Calculated properties

Calculations on a PKA on the O sublattice of indium gallium zinc oxide (layered, Ga/Zn-ordered structure, axes b < a < c, bonded to 3 In and 1 Zn, 182-atom cell at 0 K, kicked about 3° off [010], 43° from pointing at a bonded neighbour, on a line that passes 0.2 Å from the O atom 3.3 Å ahead, one trajectory after a recoil of 14.3 eV) with r²SCAN molecular dynamics yield a final distance of the struck atom from its site of 3.7 Å.